compound  space group  case  theory  remark  result
CuCoRhF6  P312  spins up-up-down  HSE06 hybrid DFT  -  magnetic moment 0.11 μB per atom
CrSn₂  P6₂22  -0.75% equibiaxial strain in (0001)  r2SCAN meta-GGA  doubtful  E(ε) − E(0) 0.988 meV atom⁻¹; direction-averaged in-plane stress σip (positive for tension) -0.912 GPa
Tl2PbBr4  C2/m  -  mBEEF  -  reciprocal of the direction-averaged inverse hole effective mass 0.594 m_0
Zr₄FeN₂  Cmcm  FM spin arrangement  SOGGA  doubtful  largest local spin magnetic moment μ_spin 0.150 Bohr magnetons
MgHg2ZnTe4  P-4m2  -  PET-MAD-S 1.6+D3(BJ) (machine-learned potential)  without LO-TO splitting  highest-frequency Γ mode without LO–TO splitting 281 cm^-1
C2Br6Se  P21/m  at 3 GPa  PET-OMat-S+D3(BJ) (machine-learned potential)  -  mean atomic volume 24.8 Å³ per atom
C₁₄H₁₄N₄O₄  P1̄  -  r²SCAN+D3(BJ)  without LO-TO splitting  highest-frequency Γ mode without LO–TO splitting 3216 cm^-1
MgPt₂  Fd3̄m  using the MgNi₂ cell parameters  HSE06 hybrid DFT  -  calculated energy band gap 0.00 eV
FePt₂Pd₆  C2/m  -  HSE06 hybrid DFT  -  magnetic moment 0.73 μB per atom
NbCoSe₂  P4̄m2  +1.2% equibiaxial strain in (001)  DFT-LDA  -  mean atomic volume 20.0 Å³ per atom
KAgPtF₆  P312  -1% equibiaxial strain in (0001)  r2SCAN meta-GGA  -  median optical transition energy E_med 7.668 eV; E(ε) − E(0) 0.617 meV atom⁻¹; direction-averaged in-plane stress σip (positive for tension) -0.565 GPa
hcp Kr  P6₃/mmc  under an applied pressure of 1.5 GPa  HSE06+D3  -  elastic constant C33 16.18 GPa; elastic constant C44 2.93 GPa; isotropic Poisson ratio (VRH) 0.330